{"formula": "Ga4 P1 Sb3", "sg": "#215", "case": "-3% uniaxial strain along [111]", "xc": "DFT-PBEsol", "lowest zone-centre optic mode frequency (negative when imaginary) [cm-1]": 53.71}
{"formula": "Hf1 Nb2 S6", "sg": "#162", "xc": "HSE06+D3(BJ)", "lowest zone-centre optic mode frequency (negative when imaginary) [cm-1]": 100.0}
{"formula": "Ir2 Y3 Zn1", "sg": "#123", "xc": "MACE-MPA-0 (machine-learned potential)", "lowest zone-centre optic mode frequency (negative when imaginary) [cm-1]": 63.84}
{"formula": "Cd1 Cu2 Se4 Si1", "sg": "#31", "case": "+4.5% shear strain between [100] and [001]", "xc": "DFT-PBEsol", "lowest zone-centre optic mode frequency (negative when imaginary) [cm-1]": 38.27}
{"formula": "Ag4 Cs3 K1 O4", "sg": "#1", "xc": "DFT-r2SCAN", "lowest zone-centre optic mode frequency (negative when imaginary) [cm-1]": 25.09, "mean electronic dielectric constant ε∞": 3.416, "long-wavelength refractive index n∞ averaged over polarisation directions": 1.848}
{"formula": "Co3 Cu1", "sg": "#123", "xc": "DFT-PBEsol", "lowest zone-centre optic mode frequency (negative when imaginary) [cm-1]": 147.4}
{"formula": "In2 Ni2 Sr1", "sg": "#139", "xc": "DFT-HSE06", "lowest zone-centre optic mode frequency (negative when imaginary) [cm-1]": 90.28}
{"formula": "Ca1 Cl4 Na2", "sg": "#65", "xc": "DFT-PBEsol", "lowest zone-centre optic mode frequency (negative when imaginary) [cm-1]": 61.48, "mean electronic dielectric constant ε∞": 2.544, "long-wavelength refractive index n∞ averaged over polarisation directions": 1.595}
{"formula": "BaHOI", "sg": "P63mc", "case": "at 1.5 GPa", "xc": "DFT-r2SCAN", "lowest zone-centre optic mode frequency (negative when imaginary) [cm-1]": 19.70, "mean electronic dielectric constant ε∞": 3.283, "long-wavelength refractive index n∞ averaged over polarisation directions": 1.812, "birefringence (ne − no)": 0.025}
{"formula": "MgAs2", "sg": "I4122", "case": "at 3 GPa", "xc": "DFT-r2SCAN", "lowest zone-centre optic mode frequency (negative when imaginary) [cm-1]": 82.38, "directionally averaged lattice thermal conductivity κL at 300 K [W/mK]": 6.025, "κL (⊥ c, 300 K) [W/mK]": 5.113, "c-axis lattice thermal conductivity at 300 K [W/mK]": 7.849, "mean κ_lat of the monoisotopic crystal at T = 300 K [W/mK]": 6.067}
{"formula": "Al2Cu2S2TeSe", "sg": "Cm", "case": "on the lattice of Sc2Cu2S2TeSe", "xc": "MACE-MPA-0 (machine-learned potential)", "lowest zone-centre optic mode frequency (negative when imaginary) [cm-1]": -52.49}
{"formula": "Cd1 Mg2 O4 Zn1", "sg": "#115", "xc": "DFT-PBEsol", "lowest zone-centre optic mode frequency (negative when imaginary) [cm-1]": 76.47, "mean electronic dielectric constant ε∞": 4.192, "long-wavelength refractive index n∞ averaged over polarisation directions": 2.047}
{"formula": "Mo1 Nb1 Se1 Te3", "sg": "#156", "case": "+1.5% biaxial strain in the (0001) plane", "xc": "rVV10", "lowest zone-centre optic mode frequency (negative when imaginary) [cm-1]": 20.46}
{"formula": "Cs1 Rb3 Se2", "sg": "#115", "case": "on the lattice of CsRb3S2", "xc": "HSEsol", "lowest zone-centre optic mode frequency (negative when imaginary) [cm-1]": 52.20}
{"formula": "Ca1 Hf1 O3", "sg": "#148", "xc": "r²SCAN+D3(BJ)", "lowest zone-centre optic mode frequency (negative when imaginary) [cm-1]": 125.5, "mean electronic dielectric constant ε∞": 3.702, "long-wavelength refractive index n∞ averaged over polarisation directions": 1.924, "birefringence (ne − no)": -0.106}
{"formula": "Al1 Ga2 In1 Sb4", "sg": "#12", "xc": "MACE-MPA-0 (machine-learned potential)", "lowest zone-centre optic mode frequency (negative when imaginary) [cm-1]": 43.85}